Ru2Zn3Sn2 in Pnma / r2SCAN / shear modulus: 67.9 GPa / Young's modulus: 174 GPa / Poisson ratio: 0.28 / density: 9.03 g/cm³ / hydrostatic bulk modulus: 131 GPa / universal anisotropy index: 0.13
trigonal Rb2Pb2Ge2O7 in P-3m1, no. 164 / r2SCAN / electrons per atom (filled shells, Ge 4s): 0.5 / band centre from the valence band top (filled shells, Ge 4s): -6.69 eV / electrons per atom (filled shells, Ge 4p): 1.0 / band centre from the valence band top (filled shells, Ge 4p): -3.52 eV / electrons per atom (filled shells, O 2p): 5.0 / band centre from the valence band top (filled shells, O 2p): -1.80 eV
SrIn6Ga2 in P4/mmm / r2SCAN / electrons per atom (filled shells, In 5s): 1.2 / band centre from the Fermi level (filled shells, In 5s): -4.73 eV / electrons per atom (filled shells, In 5p): 1.8 / band centre from the Fermi level (filled shells, In 5p): -3.54 eV / electrons per atom (filled shells, Ga 4s): 1.2 / band centre from the Fermi level (filled shells, Ga 4s): -6.43 eV
monoclinic Rb3Pm2SmO6 in C2/m, no. 12 / r2SCAN / distance to the next valence band: 0.00 eV